Within r2SCAN+rVV10, Ba2PtH4 (P-6m2) is found to have a calculated density of 5.76 g/cc, a signed distance to the hull of all other phases (positive above) of 240 meV atom⁻¹ and a cohesion energy of 3.30 eV per atom. Within r2SCAN, LiSi2BO6 (P21) is found to have a calculated density of 2.50 g/cc, a signed distance to the hull of all other phases (positive above) of 33 meV atom⁻¹ and a cohesion energy of 6.23 eV per atom. TaNbSe2Cl2 (Pmn21) was studied in optB86b-vdW, where its calculated density equals 6.68 g/cc and its signed distance to the hull of all other phases (positive above) equals 26 meV atom⁻¹. copper(I) selenocyanate (P6_3mc, hexagonal) was studied in r2SCAN+D4, where its calculated density equals 3.64 g/cc and its signed distance to the hull of all other phases (positive above) equals 366 meV atom⁻¹. Y2Ni2Al (Immm) was studied in r2SCAN, where its calculated density equals 5.73 g/cc, its signed distance to the hull of all other phases (positive above) equals -11 meV atom⁻¹, its cohesion energy equals 4.75 eV per atom and its electronic DOS g(E_F) equals 0.58 per eV per atom. O19Sr7W4 (C2, monoclinic) was studied in r2SCAN, where its calculated density equals 6.91 g/cc, its signed distance to the hull of all other phases (positive above) equals -7 meV atom⁻¹ and its cohesion energy equals 6.23 eV per atom. Within r2SCAN, O3PbSr2 (C2, monoclinic) is found to have a calculated density of 6.79 g/cc, a signed distance to the hull of all other phases (positive above) of 34 meV atom⁻¹ and a cohesion energy of 4.85 eV per atom. Within PBE, As4Mn4TiV3 (P-43m, cubic) is found to have a calculated density of 6.62 g/cc, a signed distance to the hull of all other phases (positive above) of 206 meV atom⁻¹, a cohesion energy of 4.31 eV per atom and an electronic DOS g(E_F) of 0.59 per eV per atom. Within vdW-DF3-opt2, Al2C2Th (P-3m1, trigonal) is found to have a calculated density of 7.57 g/cc, a signed distance to the hull of all other phases (positive above) of 11 meV atom⁻¹ and an electronic DOS g(E_F) of 0.24 per eV per atom. Within r2SCAN, B4Ge3Li4O16Ti (P2, monoclinic) is found to have a calculated density of 3.46 g/cc and a cohesion energy of 5.71 eV per atom. Na4S14Zr3 (C2/c, monoclinic) was studied in r2SCAN+rVV10, where its calculated density equals 2.74 g/cc, its signed distance to the hull of all other phases (positive above) equals 86 meV atom⁻¹ and its cohesion energy equals 4.29 eV per atom. B2CaNi2 (I4/mmm, tetragonal) was studied in r2SCAN+rVV10, where its calculated density equals 4.89 g/cc, its signed distance to the hull of all other phases (positive above) equals 118 meV atom⁻¹, its cohesion energy equals 5.22 eV per atom and its electronic DOS g(E_F) equals 0.40 per eV per atom. Within r2SCAN, H5Ni4Sc (I4/m, tetragonal) is found to have a calculated density of 6.69 g/cc, a cohesion energy of 3.63 eV per atom and an electronic DOS g(E_F) of 0.13 per eV per atom. SrHf2N3 (P-3m1) was studied in r2SCAN, where its calculated density equals 10.15 g/cc, its signed distance to the hull of all other phases (positive above) equals -6 meV atom⁻¹, its cohesion energy equals 6.54 eV per atom and its electronic DOS g(E_F) equals 0.20 per eV per atom. Within r2SCAN, CdS3Ti (I-42d, tetragonal) is found to have a calculated density of 3.29 g/cc, a signed distance to the hull of all other phases (positive above) of 152 meV atom⁻¹ and a cohesion energy of 3.99 eV per atom. AgCl6LiPd (P312, trigonal) was studied in r2SCAN, where its calculated density equals 3.79 g/cc and its cohesion energy equals 2.69 eV per atom.